Simulation summary

AlCp adsorbed on Al/Rh-terminated RhAl(110) by rev-vdW-DF2 => d_min(Al–Rh), adsorbate Al to surface Rh 2.47 Å, shortest bond from adsorbate Al to surface Al 2.92 Å, intramolecular Al–C bond length of the adsorbed species 2.25 Å, r_max(C–C), adsorbate-internal bonds 1.43 Å
W(C₆H₆)* dissociation to W* + C₆H₆* over the Si-terminated tetragonal WSi₂(112) slab by r²SCAN+rVV10//rev-vdW-DF2 (remark: the same calculation in rev-vdW-DF2 missed its lab check; only an estimate, as no saddle converged) => E_a from the adsorbed reactant 2.57 eV
HfO2/SiO2 on Si(001) (model 2), mean line of the regular Si atoms inside the Si in a stack by PBEsol ΔSCF on HSE06 geometries (remark: one small model of the interface) => Si 2p binding energy relative to the Si valence band maximum, calibrated to one measured line 99.61 eV
additional iridium atom in the amorphous WN matrix, largest interstitial voids as initial sites, relaxed, arithmetic mean over sites by r²SCAN (remark: a learned potential made the glass) => Bader charge of Ir at the saddle point of the lowest-barrier hop -0.19 e, volume of the Bader basin of Ir at the easiest hop's saddle 18.0 Å3, μ(Ir) at the saddle point, lowest-barrier hop 0.0 μB, shortest interatomic distance to Ir at the saddle point of the minimum-barrier jump 1.98 Å
gaseous Fe(CO)3(CNMe)⁺, doublet, cation of: tricarbonyl(methyl isocyanide)iron by ωB97X-D3(BJ) (remark: a ground state's spin is unsure) => shortest Fe–C bond length (central atom to ligand) 1.874 Å, longest center-to-ligand Fe–C distance 1.950 Å, smallest C–Fe–C valence angle 89 deg, maximum C-Fe-C angle 180 deg
vitreous ZrO₂, one N2 molecule, one amorphous cell, at the diffusion path's bottleneck, nearest atom 1.51 Å from its center in the gas-free matrix, minimum penetrant–matrix distance N–O 2.03 Å by r²SCAN on r²SCAN+rVV10 geometries (remark: not checked against measurements; a learned potential made the glass; for the intact gas, which may also react with the glass; one of the path's saddles is unconfirmed, so the barrier may be too low; a lower path may be missing) => bottleneck energy of the easiest permeation path through the glass, relative to the permeant in vacuum 5.38 eV, diffusion barrier (highest point on the lowest-barrier path through the glass, relative to the lowest-energy site) 3.41 eV
wurtzite AlN (space group P63mc), interstitial H, charge +1, no free-carrier scattering, 1e20 defects/cm³, averaged over directions by HSE06 (partly with r²SCAN force constants) + T-matrix and Boltzmann transport (remark: the same calculation in r2SCAN missed its lab check on dopants that give free carriers; the defect's scattering is probably a little low; rough, as an atom is too loosely held to be harmonic) => phononic thermal conductivity k_ph at 200 K 196 W m⁻¹ K⁻¹, phononic thermal conductivity k_ph at 400 K 105 W m⁻¹ K⁻¹, phononic thermal conductivity k_ph at 600 K 75.2 W m⁻¹ K⁻¹
amorphous InGaZnO₄ with 6.9 OH groups/nm², N atom (bonded to 2 C and Zr, and to Ga of the surface; N-C 1.47 to 1.48 Å, N-Zr 2.26 Å, N-surface Ga 2.07 Å) of intact adsorbed ZrCp(NMe2)3, at a coverage of 0.86/nm² by r²SCAN+rVV10 (remark: one small patch, and a learned potential made the glass; the surface is metastable, as it has a lower form; at best metastable, as a reacted form is lower) => Δz above the uppermost heavy atom of the adsorbate-free surface 1.1 Å
Pca2_1 HfO₂ (001) slab in vacuum (6 cation layers), polar axis c, 1×2 cell, with 2 × (OH⁻ added on the positive face and H⁺ added on the negative face), doped with 1 Ti for Hf per 52 Å² cell, dopants in the middle layers by one-shot HSE06 on r²SCAN+rVV10 orbitals and geometries (remark: not checked against measurements) => doping reaction energy (reactant: rutile TiO₂, by-product: monoclinic HfO₂) 0.298 eV per Ti
amorphous Si2N2O, one N2 molecule, at one cell's bottleneck, in a ring of 5 Si, 4 N and 1 O atoms, centred 1.87 Å from the nearest atom of the undisturbed glass, closest contact N to O 2.18 Å by rev-vdW-DF2 on r²SCAN+rVV10 geometries (remark: not checked against measurements; a learned potential made the glass; for the intact gas, which may also react with the glass) => bottleneck energy of the easiest permeation path through the glass, relative to the permeant in vacuum 4.73 eV, diffusion barrier (highest point on the lowest-barrier path through the glass, relative to the lowest-energy site) 4.46 eV
amorphous 2:1:3 indium-gallium-zinc oxide, Zn atom (bonded to 5 O; to 4 O without the defect; 2.46 Å from the defect) at interstitial H (charge -1; as a hydroxyl; nearest metals Ga at 2.4 Å, Zn at 2.5 Å, Zn at 2.5 Å, In at 2.5 Å and Zn at 2.6 Å) by r²SCAN (remark: not checked against measurements; a learned potential made the glass; it may ionize in a larger cell; metals trap two of the electrons, and in HSE06 such forms are almost never as stable as charge +1; includes a lasting rearrangement of the glass; without the cell's charged background, about 0.2 eV higher per unit of positive charge; with the core hole its sign may differ) => Zn 1s binding energy shift without final-state effects, relative to the Zn average in the defect-free film -0.48 eV, Zn 1s BE shift (initial state only, same atom, defective minus pristine) -0.23 eV
W(CO)₆ adsorbed on the clean Cu(111) surface, 1.14 intact molecules per nm² by r²SCAN+rVV10 (remark: at best metastable, as a reacted form is lower in r2SCAN+rVV10) => adsorption-induced deformation energy of the surface 0.11 eV, E_def(adsorbate) 1.71 eV, E_int between the deformed adsorbate and surface -2.34 eV, ΔE_c,nl on adsorption (nonlocal dispersion term) -0.82 eV
cubic ZrRu₃C (space group #221), at the r2SCAN equilibrium geometry by PBEsol + Boltzmann transport with a constant mean free path (remark: the same calculation in r2SCAN missed its lab check; the mean Hall coefficient's sign depends on the scattering that is assumed) => 295 K ordinary Hall coeff. (low field, − for electrons, + for holes) -0.186 ×10⁻¹⁰ m³/C
clean a-HfO₂, ligand transfer O* + NbF5 → O-NbF4* + F*, which hands F to a top Hf atom (originally bonded to 5 O), 1.19 nm² surface cell by r²SCAN+rVV10 (remark: one patch of a glass that a learned potential made) => interatomic F-Hf distance in the activated complex (bond made by the reaction) 2.01 Å, interatomic Nb-O distance in the activated complex (bond made by the reaction) 1.89 Å, Nb-F separation at the saddle point (bond broken in the reaction) 2.46 Å, minimum possible magnitude of the TS imaginary frequency 40 cm^-1
wurtzite GaN (space group P63mc), O on N's site next to a vacancy of Ga, charge 0, spin 1, about Cs symmetry, nucleus: Ga with 4 N at 1.93 to 1.94 Å, 1.93 Å from the atom with the most spin, mean of 2 alike by r²SCAN on HSE06 geometries (remark: the ground state is unsure) => e²qQ/h for ⁶⁹Ga 7.21 MHz, Voronoi spin population of the atom -0.003 electrons
diamond cubic Si, substitutional iron, charge 0, spin 2, about Cs symmetry, nucleus: Si with 3 Si at 2.33 to 2.37 Å and 1 Fe at 2.39 Å, 2.39 Å from the atom with the most spin, mean of 2 alike by HSE (remark: the isotropic part lacks core polarization) => ²⁹Si principal hyperfine coupling constant (smallest in magnitude) -2.43 MHz, ²⁹Si A-tensor principal component of second-largest magnitude -3.10 MHz, silicon-29 hyperfine interaction along the principal axis of strongest coupling -9.64 MHz